DFT results

At the GGA-PBEsol level, a (001) surface slab of CoFe₂O₃ (approximately 13 Å thick, with Ni on the outermost Fe sites) shows a workfunction of 4.40 eV. At the GGA-PBEsol level, ordered BaSi₀.₅Ge₀.₅O₃ (space group P2₁) shows a calculated density of 4.796 g/cm^3, a ⟨dNN⟩ of 1.861 angstrom, a lattice parameter a of 4.573 angstrom, a unit cell dimension b of 12.65 angstrom, a c lattice constant of 5.643 angstrom and an angle between the a and c axes of the conventional cell of 90.17 °. According to MACE-MPA-0+D3(BJ) (machine-learned potential), AsGa₃P₂ (space group Imm2) has an atomic volume of 21.1 Å³/atom. At the r²SCAN level, Sc3GaBAl3N8 (space group Pm) (remark: doubtful: the cell and its end members may not have kept one structure) shows an energy relative to the composition-weighted average of Sc₃Ga₂Al₃N₈ and Sc₃B₂Al₃N₈ in their Pm forms of 33.61 meV per atom. At the revPBE level, the (11-20) face of ordered GaP₀.₅As₀.₅ (space group P3m1) (7.8 Å slab) shows a surface energy per unit area of 0.44 J/m2. At the BLYP level, Ti substituting for Zr in ZrV2 (space group I41/amd) (under -1.2% of biaxial strain in the (001) plane, 1 in 8) shows a near-Fermi-level density of states (DOS, window half-width ≈ 0.4 eV) of 1.671 states/eV per atom. According to GGA-PBE, the (11-20) surface of NiAgAl2 (space group R-3m) (8.4 Å film) has a workfunction of 4.28 eV. At the GGA-PBEsol level, the Ta_V defect in C₂VZr (space group R-3m) (1 out of 7) shows a ΔE_sub of -0.67 eV. According to MACE-MPA-0 (machine-learned potential), Bi₂GaSbTe₆ (space group Cm) has a VRH shear modulus G of 7.38 GPa, a VRH Young's modulus of 19.83 GPa, a maximum zone-centre vibrational frequency of the computational cell of 139.0 cm^-1, a νH of 0.343, a longitudinal sound speed in the polycrystalline material of 2.143 km/s and a transverse sound velocity vt of the polycrystalline aggregate of 1.047 km/s. At the GGA-PBEsol level, S substituting for Bi in Tl2SbBi (space group P4/mmm) (1 in 8) shows a lattice parameter a of 4.659 angstrom, a c lattice constant of 5.296 angstrom, a mean distance between the dopant and its 12 nearest neighbours of 3.357 angstrom and a ΔV/V (per-atom volumes) of -1.697 %. According to GGA-PBEsol, the (0001) face of rhombohedral vanadium(III) oxide (4.7 Å slab) (remark: doubtful) has a near-Fermi-level density of states (DOS, window half-width ≈ 0.2 eV) of 0.649 states/eV per atom, a spin polarization ratio near the Fermi energy of 88.25 % and a largest single-site spin moment (m_max) of 1.369 Bohr magnetons. According to GGA-PBEsol, ordered Mg₀.₈Zn₀.₂O (space group Immm) has a lowest zone-centre optic mode frequency (negative when imaginary) of 135.5 cm^-1, a direction-averaged optical dielectric constant of 3.532 and a mean long-wavelength refractive index of 1.879. At the HSEsol level, the (100) face of AuPS₄ (space group I-4) (16.4 Å slab) shows a calculated Eg (direct) of 0.857 eV. According to GGA-PBEsol, the (110) surface of FeCoNi2 (space group Pmmm) (6.0 Å film) has a magnetization M of 1.47 μ_B/atom. According to GGA-PBE, ordered HfSn₀.₅Si₀.₅O₄ (space group I-4m2) has an atomic volume of 12.1 Å³/atom. At the MACE-MPA-0 (machine-learned potential) level, AlO₆Pr₂Ti (space group R-3) shows a VRH shear modulus G of 28.81 GPa, a VRH Young's modulus of 81.87 GPa, a maximum zone-centre vibrational frequency of the computational cell of 686.1 cm^-1, an energy relative to the composition-weighted average of PrTiO₃ and PrAlO₃ in their R-3c forms of 17.24 meV per atom, a νH of 0.421 and a longitudinal sound speed in the polycrystalline material of 5.712 km/s. According to GGA-PBEsol, AlMn₂Zn (space group P4/mmm) has a lattice parameter a of 2.701 angstrom, a c lattice constant of 6.973 angstrom, a calculated density of 6.600 g/cm^3, a ⟨dNN⟩ of 2.585 angstrom and a closest atom–atom distance of 2.585 angstrom. According to r²SCAN, the Ga_Cd defect in CdF₆Sn (space group R-3) (1 out of 4) (remark: doubtful) has a lattice parameter a of 5.204 angstrom, a c lattice constant of 14.79 angstrom, a mean distance between the dopant and its 6 nearest neighbours of 1.942 angstrom and a ΔV/V (per-atom volumes) of -2.393 %. At the BLYP level, the (010) face of O₄TiV (space group Cmmm) (9.8 Å slab) (remark: doubtful: it includes the strain energy of another functional's geometry) shows a surface energy per unit area of 0.32 J/m2. According to HSE03, Cd₃Mg₂O₆Zn (space group Cm) has a calculated electronic band gap of 1.93 eV. At the LDA level, the Te_As defect (site 4 of 4) in ordered Ga₀.₂Al₀.₈As₀.₈Sb₀.₂ (space group Cm) (1 out of 12) (remark: doubtful) shows a net magnetic moment of the simulation cell (spin only) of 0.000 Bohr magnetons and a largest single-site spin moment (m_max) of 0.000 Bohr magnetons. According to PBE+D3(BJ), the Hᵢ[0] defect in ordered NbS₁.₅Te₀.₅ (space group Pmn2₁) (supercell size: 24 atoms) has a largest host-atom relaxation distance of 0.146 angstrom. According to HSE06@PBE, Al₂GaIn₃N₆ (space group C2/m) has a calculated electronic band gap of 2.15 eV. At the GGA-PBE level, HfO₃Zn (space group R3c) (remark: doubtful: it includes the strain energy of another functional's geometry) shows an enthalpy of formation of -2.56 eV atom⁻¹. According to PET-OMat-S (machine-learned potential), a nanosheet of S₂Se₂VW has a mixing enthalpy ΔH_mix with respect to WVS₄ and WVSe₄ in the same 2D structure of -5.242 meV per atom. According to LDA, CdGaInS₄ (space group Ama2) has an electron effective mass m* of 0.19 m_e. According to r²SCAN, the v_Ge[0] defect (site 5 of 6) in Ge₆Si (space group C2/m) (supercell size: 56 atoms) has a calculated highest occupied to lowest unoccupied eigenvalue gap of 0.000 eV. According to GGA-PBE, a (110) surface slab of AuIn (approximately 8 Å thick) has a near-Fermi-level density of states (DOS, window half-width ≈ 0.2 eV) of 0.297 states/eV per atom. At the vdW-DF-C09 level, the (010) face of HgPd₂Pt (space group C2/m) (8.7 Å slab) (remark: doubtful: it includes the strain energy of another functional's geometry) shows a surface energy per unit area of 2.03 J/m2. At the GGA-PBE level, α-tin(II) sulfide shows an enthalpy of formation of -0.46 eV atom⁻¹. When SnS (Pnma) is measured, the formation enthalpy is -24 kcal/mol (298 K). At the r²SCAN level, the (0001) face of C40 chromium disilicide (6.3 Å slab) shows a surface energy per unit area of 2.01 J/m2. According to GGA-PBEsol, Nb substituting for Ti in TiGeO4 (space group C2/c) (1 in 4) (remark: doubtful: it relaxed to a cell whose proportions differ from the given one's by over 8%) has a net magnetic moment of the simulation cell (spin only) of 1 Bohr magnetons and a largest single-site spin moment (m_max) of 0.232 Bohr magnetons.